DFT results

formula	symmetry	functional	Drude plasma energy ħω_p [eV]
As1 Zr3	P4_2/n, no. 86	r²SCAN, from the optical spectrum	1.57